First-principles data

* SnIBr in Imma, orthorhombic: a fit to the RPA's screening (on r2SCAN's bands) inverse range of the screening 1.07 Å⁻¹
* potassium beryllium antimonide (KBeSb) in P-6m2, hexagonal: a fit to the RPA's screening (on r2SCAN's bands) inverse range of the screening 1.11 Å⁻¹
* Sr2SnSe3S in Ama2: a fit to the RPA's screening (on r2SCAN's bands) inverse range of the screening 1.20 Å⁻¹
* LiPbLaCl6 in P3: a fit to the RPA's screening (on r2SCAN's bands) inverse range of the screening 1.29 Å⁻¹
* magnesium indium selenide (MgIn₂Se₄) in P2₁/m, monoclinic: a fit to the RPA's screening (on r2SCAN's bands) inverse range of the screening 1.17 Å⁻¹
* defect chalcopyrite Ga₂CdSe₄: a fit to the RPA's screening (on r2SCAN's bands) inverse range of the screening 1.20 Å⁻¹
* zinc-blende GaP in F-43m, cubic: a fit to the RPA's screening (on r2SCAN's bands) inverse range of the screening 1.24 Å⁻¹
* RbNbCl6 in R-3: a fit to the RPA's screening (on r2SCAN's bands) inverse range of the screening 1.26 Å⁻¹
* Cs2Hg3Se4 in Ibam: a fit to the RPA's screening (on r2SCAN's bands) inverse range of the screening 1.18 Å⁻¹
* RbI₂Cl in R3m, rhombohedral: a fit to the RPA's screening (on r2SCAN's bands) inverse range of the screening 1.16 Å⁻¹
* strontium mercury sulfide (Sr₂HgS₃) in C2/m, monoclinic: a fit to the RPA's screening (on r2SCAN's bands) inverse range of the screening 1.20 Å⁻¹
* GaCdSbSe in R3m, rhombohedral: a fit to the RPA's screening (on r2SCAN's bands) inverse range of the screening 1.16 Å⁻¹
* Ga₂K₂As₂O₇ in P-3m1, trigonal: a fit to the RPA's screening (on r2SCAN's bands) inverse range of the screening 1.31 Å⁻¹
* K₃SbS₄ in I-43m, cubic: a fit to the RPA's screening (on r2SCAN's bands) inverse range of the screening 1.20 Å⁻¹
* potassium lithium telluride (KLiTe) in P-6m2, hexagonal: a fit to the RPA's screening (on r2SCAN's bands) inverse range of the screening 1.09 Å⁻¹
* Na₂KBP₂ in Pnnm, orthorhombic: a fit to the RPA's screening (on r2SCAN's bands) inverse range of the screening 1.09 Å⁻¹
* Cd₂SeBr₂ in R-3m, rhombohedral: a fit to the RPA's screening (on r2SCAN's bands) inverse range of the screening 1.23 Å⁻¹
* CsSb₃O₄I₂ in P1, triclinic: a fit to the RPA's screening (on r2SCAN's bands) inverse range of the screening 1.18 Å⁻¹
* TlCsTeS₂ in Cc, monoclinic: a fit to the RPA's screening (on r2SCAN's bands) inverse range of the screening 1.17 Å⁻¹
* calcium indium nitride (Ca₃In₂N₄) in C2/m, monoclinic: a fit to the RPA's screening (on r2SCAN's bands) inverse range of the screening 1.35 Å⁻¹
* barium tin sulfide (Ba₃SnS₄) in R3m, rhombohedral: a fit to the RPA's screening (on r2SCAN's bands) inverse range of the screening 1.20 Å⁻¹
* sodium lithium gallium iodide (Na₂LiGa₃I₁₂) in I-4, tetragonal: a fit to the RPA's screening (on r2SCAN's bands) inverse range of the screening 1.10 Å⁻¹
* Cd₂GeSiAs₄ in I-4, tetragonal: a fit to the RPA's screening (on r2SCAN's bands) inverse range of the screening 1.19 Å⁻¹
* 3R-GaAgO₂: a fit to the RPA's screening (on r2SCAN's bands) inverse range of the screening 1.42 Å⁻¹